Simulation summary

Crystal; Space group; Functional; Elastic constant C44 [GPa]; Poisson's ratio (Hill average); Longitudinal speed of sound in a polycrystal [km/s]; Transverse speed of sound in a polycrystal [km/s]; Elastic Debye temperature [K]
CoPdNi2; #119; EAM (force field); 86.33; 0.341; 4.936; 2.423; 352.8